DFT results

At the r2SCAN meta-GGA level, SrLaAl2O6 in P4/mmm shows a density of states within about 0.4 eV of the Fermi level of 0.577 states/eV per atom.
According to DFT (PBEsol), KNOF2 in Pnma has a volume of 15 Å³ per atom.
At the HSE06 hybrid DFT level, the (11-20) surface of Ga4BP5 in R3m (7.4 Å film) shows a computed smallest direct gap of 1.926 eV.
According to DFT (PBEsol), the neutral point defect V_H in Fr2PdH6 in Fm-3m, #225 (36-atom supercell) has a net spin moment of the cell of 1 μB.
According to DFT (PBEsol), a neutral S vacancy (site 1 of 5) in a sheet of Ta2Mo3S10 (30-atom cell) (remark: doubtful: it relaxed to a cell whose proportions differ from the given one's by over 8%) has a work function of 5.7 eV.
At the HSE06 hybrid DFT level, CoSb2F12 in P-1 shows a magnetic moment of 0.2 μB per atom.
At the SevenNet-l3i5 (machine-learned potential) level, rock-salt NpS shows a bulk modulus of 89 GPa.
At the DFT (PBEsol) level, Ga4C3 in C2/m (remark: doubtful: it relaxed to a cell whose proportions differ from the given one's by over 8%) shows an onset of strong absorption (10 per μm) of 2.347 eV, a reflectance at 589 nm of 35.84 %, a refractive index at 589 nm of 3.970 and an extinction coefficient at 193 nm of 2.756.
At the HSE06 hybrid DFT level, the point defect As_Nb in D022 NbAl3 (1 of 9 replaced) shows a density of states within about 0.4 eV of the Fermi level of 0.148 states/eV per atom.
According to r2SCAN+rVV10, the (110) surface of GaNbO4 in I41md (9.3 Å film) has a computed smallest direct gap of 2.999 eV.
At the DFT (PBEsol) level, ScTi3AsP in Amm2, #38 shows a computed band gap of 0.0 eV.
According to r2SCAN meta-GGA, Ti2Ni2AlBi (110) in I-42d, #122 (6.2 Å thick) has a surface energy of 1.8 J/m².
At the r2SCAN+rVV10 level, the point defect Sb_Bi in Bi2MnNiO6 in P21/c, #14 (1 of 8 replaced) shows a substitution energy of 0.5 eV.
At the r2SCAN meta-GGA level, the neutral point defect V_Zr (3-fold site) in Zr4CuN2 in P21/m, #11 (28-atom supercell, referenced to the pure elements) shows a formation energy of 3.7 eV.
According to MACE-MPA-0 (machine-learned potential), the point defect Al_Si (site 3 of 3) in Ge5Si3C6 in Cm, #8 (1 of 9 replaced) has a substitution energy of -1.0 eV.
At the r2SCAN+rVV10 level, the neutral point defect Mn_Sb (4-fold site) in CaMnSb2 in P4/nmm, #129 (32-atom supercell, referenced to the pure elements) (remark: not the ground state) shows a formation energy of 2.4 eV.